{"compound": "reaction Rh(EtCp)(chd)(g) → Rh(s) + 35/4 C(s) + 17/4 CH4(g)", "system": "chd: 1,3-cyclohexadiene", "method": "rev-vdW-DF2", "remark": "this method missed its lab check, putting depositions too far uphill", "electronic reaction energy [eV]": -5.10, "reaction free energy with each gas at 1 bar (200 °C) [eV]": -7.24, "reaction free energy with each gas at 1 bar (300 °C) [eV]": -7.64, "reaction free energy with each gas at 1 bar (400 °C) [eV]": -8.02}